First-principles data

* Ti2V2CN in Imm2, orthorhombic: SG4 calculated band gap 0.00 eV
* PtS2Cl2 in C2/m: LDA (VWN) calculated band gap 0.66 eV
* ordered Hg0.75Zn0.25S0.25Te0.75 in R3m, rhombohedral: evGW0@r2SCAN calculated band gap 0.42 eV
* MoCo in P4/mmm, +2% biaxial strain in the (001) plane: HSE calculated band gap 0.00 eV
* BiO2 in C2/c, monoclinic, +1% uniaxial deformation along [001]: HSE calculated band gap 2.23 eV [experiment: unstrained BiO2 (monoclinic, C2/c): optical gap 2.0 eV (powder, UV-Vis diffuse reflectance)]
* Ca2AgAu in Amm2: MVS calculated band gap 0.00 eV
* K3BO3 in P63/m, on the lattice of Tl3BO3: HSE calculated band gap 2.36 eV
* Ba2RuBO6 in Fm-3m, cubic: v2-sregTM (remark: not the ground state) calculated band gap 0.00 eV